Simulation summary

| Formula | System | Method | Remark | Result |
|---|---|---|---|---|
| attack of OH⁻, accompanied by N(CH3)4⁺, that cleaves the Ge–Si bond of Ge(SiH3)(OH)2-SiH3 (a molecular model of SiGe) in water | reactants plus 3 explicit H2O, preformed etchant complex conc. 1 M, associative mechanism | LC-ωPBE-D3(BJ)/SMD//B3LYP-D4 | this method missed its lab check; the change with temperature is unreliable; ωB97M-V's barriers for Ge and SiGe are far above those from measured etch rates | log10 of the Eyring rate per bond in s⁻¹ (80 °C, 1 mol/L of preassociated etchant) -0.5 |
| Ti(NH2)I3 on the mixed nitrogen/titanium-terminated TiN (100) surface | - | r2SCAN+rVV10//rev-vdW-DF2 | the same calculation in rev-vdW-DF2 missed its lab check | formation energy (against Ti(s), HI(g), NH3(g) and H2(g)) -8.60 eV |
| HCOOH* dissociation to COOH* + H* on Cl/Mo(110) with 8.9 Cl atoms/nm² | lateral cell area: 1.12 nm² | rev-vdW-DF2 | not checked against measurements; the layer rearranges into a higher form than its reference, and a lower one may exist | reaction energy (each species adsorbed separately) 0.14 eV |
| RuO4 on dehydrated amorphous SiO2 with strained, exposed Si and 1.4 free OH/nm² | coverage 0.69 × 10¹⁴ cm⁻², molecular state | rev-vdW-DF2//r2SCAN+rVV10 | the same calculation in r2SCAN+rVV10 missed its lab check; one small patch, and a learned potential made the glass; the surface is metastable, as it has a lower form | adsorption energy (negative if bound) -0.66 eV |
| thermal ALD of MoSi2 on Si-terminated hexagonal MoSi2(10-11) from MoCl5, then SiH3Cl | doses: 10 Pa for 2 s then 100 Pa for 10 s, with 5 s purges | a mean-field microkinetic model on rev-vdW-DF2 (worse than guessing on published processes) | this model missed its lab check; some by-products' volatility is assumed; saturation is unsure, as dense layers rebuild the surface; etching; that may be false, as this functional puts deposition too far uphill; the amount may depend on the film's assumed reach | net Mo growth per cycle (400 °C) -5.0 atoms/nm²; net Si growth per cycle (400 °C) -10 atoms/nm² |
| InGaZnO4 (amorphous, low density, 5.53 g/cm³) | Zn atom (bonded to 4 O; 3.24 Å from the defect) at interstitial H (charge -1; as H on metal; nearest metals Zn at 1.7 Å, Ga at 1.8 Å, Zn at 2.2 Å, Ga at 2.9 Å and Ga at 3.1 Å) | HSE06 on r2SCAN geometries | such values missed their lab check; a learned potential made the glass; usually not the lowest form at this charge | quadrupole coupling C_Q of ⁶⁷Zn 30.4 MHz |
| layered hexagonal (held flat) GaN with Zn on 4.17% of the cation sites and Ta on 2.08% of the cation sites | stress-free, one quasi-random Ga45Zn2TaN48 cell | HSE06 on r2SCAN+rVV10 geometries | not checked against measurements | energy relative to the wurtzite phase 443.7 meV per formula unit |
| the reaction CHNH2* → CHNH* + H* on Si-terminated ZrSi2(021) (axes c < a < b) | - | r2SCAN+rVV10//rev-vdW-DF2 | not checked against measurements | reaction energy (each species adsorbed separately) -0.30 eV |
| amorphous indium zinc oxide with an atomic In:Zn ratio of 5:1 | In atom (neighbours O at 2.06, 2.10, 2.11 and 2.12 Å; H at 2.41 Å; nearest metal In at 3.48 Å; 2.41 Å from the defect) at an O vacancy holding two H (charge +1; as two H on metals; the missing O was bonded to 3 In; nearest metals In at 2.1 Å, In at 2.1 Å, In at 2.2 Å, Zn at 3.3 Å and Zn at 3.4 Å) | LAK on r2SCAN geometries | a learned potential made the glass; the structure isn't a minimum in HSE06; the isotropic part lacks core polarization; this form is never the stable one in HSE06 | isotropic ¹¹⁵In hyperfine coupling -102 MHz; principal ¹¹⁵In hyperfine value (smallest in size) -95.0 MHz; principal ¹¹⁵In hyperfine value (middle in size) -105 MHz; principal ¹¹⁵In hyperfine value (largest in size) -107 MHz |
| gaseous NSi2H6 | name: disilylaminyl radical | B2GP-PLYP-D3(BJ)//ωB97X-D3(BJ) | not checked against measurements | vertical ionization energy 9.82 eV; adiabatic ionization energy (the cation is rearranged) 5.69 eV; vertical electron affinity 2.43 eV; anion vertical detachment energy 3.44 eV |
| (10-14)-oriented NiCl2 surface | top Ni atom (originally bonded to 5 Cl) carrying 1 CO, A = 1.44 nm² per surface cell | r2SCAN+rVV10 | - | Bader charge of the Ni atom 1.12 e; total Bader charge of the ligands 0.02 e; outward displacement of the Ni atom 0.23 Å; length of the Ni atom's shortest bond to the surface 2.36 Å; number of the Ni atom's remaining bonds to the surface 5 |
| CNH2 adsorbed on Ni(111) | - | r2SCAN+rVV10//rev-vdW-DF2 | the same calculation in rev-vdW-DF2 missed its lab check | formation energy (against CH4(g), NH3(g) and H2(g)) 1.24 eV |
| H-terminated Si(100)-(2×1) (initially one H per dimer atom) with 5.1 H atoms per nm² replaced by F | recoil ejection of SiF from the surface, T = 0 K, supercell area 1.18 nm², one trajectory following a 8.61 eV outward normal recoil of the whole SiF species, with its Si atom 1.52 Å deeper than the topmost atom and 3 Si–Si bonds to the surface | r2SCAN molecular dynamics | - | magnetic moment within the SiF's atomic spheres (at 100.3 fs) 0.12 μB; magnetic moment within the SiF's atomic spheres (at 125.8 fs) 0.21 μB |
| O-deficient site (V_O) with 2 F added, close to the a-HfO2/a-SiO2 interface | in the amorphous HfO2, 0.3 Å away from interface 1 | r2SCAN | one site in one model; not checked against measurements | binding energy (positive if bound) relative to 2 separate atoms of interstitial F 4.8 Å into the amorphous SiO2 (Fermi level at the CBM of amorphous HfO2) 1.51 eV |
| reaction of adsorbed HfI2 with adsorbed H to form adsorbed HfI and HI on the Si-terminated (210) surface of HfSi (lattice constants b < c < a) | - | RPBE//rev-vdW-DF2 | the saddle is only one stage's, and another may be higher; DFT didn't follow the whole path | activation barrier from the separately adsorbed reactants 2.66 eV |
| gaseous RhCp(chd) | name: (1,3-cyclohexadiene)(cyclopentadienyl)rhodium | ωB97X-D3(BJ) | - | zero-point energy 5.756 eV |